DFT results

1. Sc4Sb2PTe (space group P4/mmm, tetragonal): optB88-vdW (remark: doubtful: it includes the strain energy of another functional's geometry) ΔH_f -1.13 eV atom⁻¹